Computed values

1. CuS₈Sc₄Y in R3m: r2SCAN meta-GGA (remark: signs depend on the cell's orientation) r33 Pockels coefficient -4.48 pm/V, r51 Pockels coefficient 1.91 pm/V, r22 Pockels coefficient -1.63 pm/V, r13 Pockels coefficient 1.27 pm/V
2. CaPt3P in P4/nmm: r2SCAN meta-GGA resistivity ρ_a at T = 300 K 87 μΩ cm, resistivity parallel to c at 300 K 55 μΩ cm